[OFR2] F₆HfLiNa [P312, No. 149] (remark: doubtful): electron effective mass = 4.73 mₑ
[GLLB-SC] Mg₂PbSe₂Te [Immm, No. 71]: electron effective mass = 0.36 mₑ
[r2SCAN+D3(BJ)] C₇H₆ClNO₂ [P1̄, No. 2], at 6 GPa (remark: doubtful: the cell isn't fully relaxed): electron effective mass = 3.67 mₑ
[r2SCAN+D3(BJ)] Ga5Al3TeSe7 [P3m1], at 6 GPa (remark: doubtful): electron effective mass = 0.68 mₑ
[PBEsol] BiInO₈Ta₂ [I4̄, No. 82]: electron effective mass = 0.88 mₑ
[PBEsol+D3(BJ)] antifluorite dimagnesium carbide, -2.25% biaxial strain in the (001) plane, other dimensions held: electron effective mass = 0.25 mₑ
[PBEsol] F₃HLi₄ [Pm3̄m, No. 221], +0.75% uniaxial strain along [111]: electron effective mass = 1.24 mₑ
[HISS+SOC] I₅TlZn₂ [C2, No. 5]: electron effective mass = 1.12 mₑ
[PBEsol] AlGa₂LaO₆ [R3̄, No. 148]: electron effective mass = 0.40 mₑ
[PBEsol+D3(BJ)] S₂Sb₂Se, two-dimensional structure, +3% biaxial strain in its plane: electron effective mass = 0.24 mₑ
[PBEsol] K₅NaP₂ [P3m1, No. 156] (remark: doubtful: the gap is so narrow that the bands may be inverted): electron effective mass = 0.11 mₑ
[SCAN+rVV10] CdMgS₂ [P3m1, No. 156]: electron effective mass = 0.22 mₑ
[rMS-RPBEl] AgAl₂CuS₃Te [Cm, No. 8]: electron effective mass = 0.23 mₑ
[PBEsol] AlBiHfPt₂Zr [I4̄, No. 82]: electron effective mass = 0.67 mₑ
[PBEsol] GaKTe₂ [Cccm, No. 66]: electron effective mass = 0.76 mₑ
[HSE06] Cs4Au2AsP [Amm2]: electron effective mass = 0.43 mₑ
[LDA] tin disulfide (SnS₂), two-dimensional structure, -2.4% biaxial strain in its plane: electron effective mass = 0.35 mₑ
[PBEsol] Cd₃HgTe₄ [Fmm2, No. 42] (remark: doubtful: it relaxed to a cell whose proportions differ from the given one's by over 8%): electron effective mass = 0.02 mₑ
[EV93] SSeTe₂Zn₄ [Ama2, No. 40]: electron effective mass = 0.15 mₑ
[r2SCAN] Br₄Cl₂Cs₂S [I4/mmm, No. 139]: electron effective mass = 0.52 mₑ
[r2SCAN] 36H-SiC [P3m1], +4.5% uniaxial strain along [0001], other dimensions held: electron effective mass = 0.57 mₑ; vs experimental value: unstrained SiC (α, wurtzite, P63mc): electron mass = 0.6 m_e
[TASK] K2NiF4-type calcium orthogermanate, -0.75% biaxial strain in the (001) plane: electron effective mass = 0.49 mₑ
[r2SCAN+D4] C16H6S6 [C2/c]: electron effective mass = 3.04 mₑ
[TM] AsRuS [P2₁, No. 4]: electron effective mass = 1.92 mₑ